{"formula": "Cu", "sg": "Fm-3m, No. 225", "case": "gallium impurity atom on the (111) facet, 12.4 Å terraces separated by type-A steps on unreconstructed (557), with one Ga atom adsorbed in a threefold fcc terrace hollow for every 7.6 Å of step", "xc": "DFT-PBEsol", "remark": "not checked against measurements; on a coarse k-mesh", "energy above its best site as an adatom on the terrace [eV]": 0.03}